First-principles data

At the r2SCAN+rVV10 on rescaled r2SCAN geometries level, nitrogen diffusing interstitially in titanium diboride [P6/mmm] (remark: not checked against measurements; one hop wasn't confirmed by a DFT saddle, so a barrier may be higher; reaching this path from the most stable site may cost more) shows a diffusion barrier in the (001) plane without zero-point correction of 0.36 eV and an activation energy for migration in the (001) plane including r2SCAN zero-point energy of 0.33 eV. According to RPBE on rescaled r2SCAN geometries, sulfur diffusing interstitially in vanadium disilicide [P6_222] (pathway passes through substitutional S on the Si site, with the Si atom kicked out) (remark: not checked against measurements; an unconverged hop may be higher; reaching this path from the most stable site may cost more; by separate channels that join only at a higher energy) has a diffusion barrier in the (001) plane without zero-point correction of 0.29 eV and an activation energy for migration in the (001) plane including r2SCAN zero-point energy of 0.28 eV. According to r2SCAN+rVV10 on rescaled r2SCAN geometries, helium diffusing interstitially in niobium trialuminide [I4/mmm] (remark: not checked against measurements; one hop wasn't confirmed by a DFT saddle, so a barrier may be higher) has a diffusion barrier in the (001) plane without zero-point correction of 0.89 eV and an activation energy for migration in the (001) plane including r2SCAN zero-point energy of 0.84 eV. According to PBEsol on rescaled r2SCAN geometries, boron diffusing interstitially in ditantalum nitride [P-31m] (in its equilibrium configuration B kicks out a host N atom and occupies its site) (remark: not checked against measurements; the lowest interstitial has a host atom off its site, which may take a high barrier to reach; in the undisturbed crystal it would dissolve less, bind to vacancies more strongly and perhaps move faster; reaching this path from the most stable site may cost more) has a diffusion barrier in the (001) plane without zero-point correction of 2.96 eV and an activation energy for migration in the (001) plane including r2SCAN zero-point energy of 2.92 eV.